## Ti4Rh5Zn [P4/mmm]
DFT-r2SCAN results
atomic volume: 14.5 Å3/atom

## Mn1 O4 Rb2 Sn1 [I-4, no. 82]
r²SCAN+U results
atomic volume: 18.6 Å3/atom

## Co1 Ir3 La8 [R-3m, no. 166]
r²SCAN+rVV10 results
atomic volume: 30.6 Å3/atom

## Co1 Cu1 Zr1 [Cmcm, no. 63]
DFT-r2SCAN results
atomic volume: 14.5 Å3/atom

## Fe1 Mo1 Rh6 [P4/mmm, no. 123]
DFT-r2SCAN results
atomic volume: 13.8 Å3/atom

## Au3 Ga4 La2 Mg1 [P-4m2, no. 115]
DFT-r2SCAN results
atomic volume: 21.1 Å3/atom

## Cs3 F8 Na1 Zn2 [P-3m1, no. 164]
DFT-r2SCAN results
atomic volume: 19.3 Å3/atom

## Ca1 Hf3 N4 [P63/mmc, no. 194]
DFT-r2SCAN results
atomic volume: 12.2 Å3/atom

## Ga2 Pd2 Y1 Zn1 [P-3m1, no. 164]
DFT-r2SCAN results
atomic volume: 17.6 Å3/atom

## Mg2TiIr3 [Cmmm]
DFT-r2SCAN results
atomic volume: 14.7 Å3/atom

## C19H11Cl2MnN3 [P-1, no. 2]
r²SCAN+rVV10 results
atomic volume: 10.9 Å3/atom

## Ti4ZnSn [Pmmn]
DFT-r2SCAN results
atomic volume: 17.3 Å3/atom

## Ca1 P2 S6 [C2/c, no. 15]
DFT-r2SCAN results
atomic volume: 23.8 Å3/atom

## B3 Hf1 Ti1 [Cmcm, no. 63]
DFT-r2SCAN results
atomic volume: 10.3 Å3/atom

## Au1 Cs1 Gd1 Te3 [Cmcm, no. 63]
r²SCAN+rVV10 results
atomic volume: 35.1 Å3/atom

## Sc3 Ti4 [P63/m, no. 176]
DFT-r2SCAN results
atomic volume: 20.4 Å3/atom